Formula & Space group & Case & Method & Remark & Calculated energy gap [eV] & expt. \\
\hline
Cu$_2$ZnCl$_4$ & I$\bar{4}$2m, #121 & - & DFT (r2SCAN) & - & 1.71 & - \\
Sr$_2$Au$_2$Al & Fdd2, #43 & (100) facet, slab thickness = 8.1 Å & DFT (PBEsol) & - & 0.00 & - \\
V$_2$Mo$_{13}$ & P$\bar{1}$, #2 & (001) facet, slab thickness = 12.7 Å & r2SCAN+SOC & - & 0.00 & - \\
Pd$_2$NiAu & R$\bar{3}$m, #166 & (10$\bar{1}$0) facet, slab thickness = 7.9 Å & DFT (r2SCAN) & - & 0.00 & - \\
Mg4AgCu & I422 & (100) surface, 6.5 Å film & DFT (LDA) & - & 0.00 & - \\
Y$_2$GeAs & Cmcm, #63 & (010) facet, slab thickness = 11.1 Å & DFT (LDA) & - & 0.00 & - \\
InGaSeTe & P63mc & sheet, 2 layers & HSE06+D3 & - & 1.79 & - \\
RbBS$_2$ & R$\bar{3}$c, #167 & (11$\bar{2}$0) facet, slab thickness = 7.9 Å & HISS+SOC & - & 4.13 & - \\
VO2 & Cmcm & - & r2SCAN-L & - & 0.00 & VO2 (monoclinic M1, P21/c): band gap 0.7 eV (approximate, insulating phase below 68 C) \\
CsRb$_2$Ag$_3$As$_2$ & R$\bar{3}$m, #166 & - & hybrid DFT (HSE06) & - & 1.97 & - \\
Ba$_2$GeNAs & P2$_1$/m, #11 & (010) facet, slab thickness = 4.2 Å & DFT (r2SCAN) & - & 0.72 & - \\
gamma′-gallium(II) selenide & - & - & HSE06+D3 & - & 1.76 & GaSe (phase not stated): band gap 2.13 eV (0 K) \\
ZrAgZn$_2$ & Fm$\bar{3}$m, #225 & (110) facet, slab thickness = 9.0 Å & DFT (PBEsol) & - & 0.00 & - \\
Cs$_3$SO$_4$F & P$\bar{4}$3m, #215 & - & hybrid DFT (HSE06) & - & 6.16 & - \\
Cs$_3$KAc$_4$Cl$_{16}$ & R$\bar{3}$m, #166 & - & hybrid DFT (HSE06) & - & 5.04 & - \\
SrCuGe & I4$_1$md, #109 & (110) facet, slab thickness = 6.1 Å & DFT (r2SCAN) & - & 0.00 & - \\
HfMoGe & Pnma, #62 & (001) facet, slab thickness = 4.1 Å & BEEF-vdW & - & 0.00 & - \\
SrPt$_4$Ga$_2$ & P4$_2$/mnm, #136 & (001) facet, slab thickness = 10.0 Å & hybrid DFT (HSE06) & - & 0.00 & - \\
YZn$_2$Ga$_2$ & P4/nmm, #129 & (100) facet, slab thickness = 4.1 Å & DFT (PBEsol) & - & 0.00 & - \\
Ti$_2$ZrMoC$_4$ & R3m, #160 & (11$\bar{2}$0) facet, slab thickness = 7.8 Å & DFT (LDA) & - & 0.00 & - \\
MnTeMoO$_6$ & P2$_1$2$_1$2, #18 & - & HSE03 & not the ground state & 2.64 & - \\
MgAgCu$_2$ & I$\bar{4}$m2, #119 & (100) facet, slab thickness = 7.7 Å & r2SCAN+D4 & - & 0.00 & - \\
ordered InP$_{0.5}$Sb$_{0.5}$ & P2$_1$/m, #11 & (010) facet, slab thickness = 8.3 Å & hybrid DFT (HSE06) & - & 0.00 & - \\
Sb$_7$As & Fmm2, #42 & - & HLE17 & - & 0.00 & - \\